First-principles data

| Crystal | Space group | Case | Theory | Result |
|---|---|---|---|---|
| ordered Ta0.875Nb0.125C | C2/m | +2% biaxial strain in the (001) plane, other dimensions held | PET-OMat-S (machine-learned potential) | elastic strain energy 18.92 meV per atom; average in-plane normal stress (+ tensile, − compressive) 12.96 GPa |
| ordered Hf0.5Zr0.5GeO4 | P2 | +2.25% shear strain between [010] and [001] | PET-OMAD-S (machine-learned potential) | elastic strain energy 0.828 meV per atom; shear stress 1.053 GPa |
| Heusler FeCo2In | - | -1.5% biaxial strain in the (001) plane | PET-OMat-S (machine-learned potential) | elastic strain energy 2.572 meV per atom; average in-plane normal stress (+ tensile, − compressive) -2.014 GPa |
| In2GeSiO7 | Cm | +2% biaxial strain in the (001) plane, other dimensions held | SevenNet-0 (machine-learned potential) | elastic strain energy 9.203 meV per atom; average in-plane normal stress (+ tensile, − compressive) 5.507 GPa |
| CsLaZr2O6 | Amm2 | -3% uniaxial strain along [010] | SevenNet-l3i5 (machine-learned potential) | elastic strain energy 8.529 meV per atom; σ_uniaxial (tensile > 0) -5.968 GPa |
| AuCu3Sn4 | P-6m2 | +5.4% shear strain between [1-100] and [0001] | PET-OMAD-S (machine-learned potential) | elastic strain energy 7.482 meV per atom; shear stress 2.273 GPa |
| SnGe3 | P63mc | -1.5% uniaxial strain along [0001] | PET-OMat-S (machine-learned potential) | elastic strain energy 1.865 meV per atom; σ_uniaxial (tensile > 0) -1.475 GPa |
| Zr2VN3 | C2/m | +1% biaxial strain in the (001) plane | MACE-MPA-0 (machine-learned potential) | elastic strain energy 3.106 meV per atom; average in-plane normal stress (+ tensile, − compressive) 4.270 GPa |